Simulation summary

[PBE] Y2TlInO2Se2 in Pmm2, 2 + 2 superlattice: mean interatomic distance between indium and its 4 nearest neighbouring atoms = 2.905 Å
[PBEsol] InGaAl2AsP2Sb in Pm, 2 + 2 superlattice: mean interatomic distance between indium and its 4 nearest neighbouring atoms = 2.603 Å, mean interatomic distance between gallium and its 4 nearest neighbouring atoms = 2.479 Å